Simulation summary

Crystal	Symmetry	Case	Functional	Remark	Result
TaNiCu2	P4/mmm	on the lattice of TaNiAl2	PBEsol	-	density of states within about 0.2 eV of the Fermi level 0.782 states/eV per atom; mean Fermi velocity 3.445 10⁵ m/s; Drude plasma energy (mean over directions) 5.136 eV; Drude plasma energy (in the basal plane) 5.473 eV; Drude plasma energy (along c) 4.384 eV; resistivity times mean free path, ρλ (mean over directions) 8.450 10⁻¹⁶ Ω m²
BaBiISr	R3m, rhombohedral	-	PBEsol	without LO-TO splitting	top optical phonon 118 cm⁻¹